Simulation summary

crystal & system & method & remark & specific resistance added to the clean boundary's [fΩ m²] & specific resistance [fΩ m²] & mean electron reflection probability [%] & Landauer conductance per area [×10¹⁵ S/m²] \\
\hline
C at the Σ5 (001) twist grain boundary in bcc W & interstitial, 1.99 solute atoms per nm² & r²SCAN + Landauer transport & this method missed its lab check on pure metals' clean boundaries; may not be converged & -0.030 & 1.99 & 63.7 & 0.3209 \\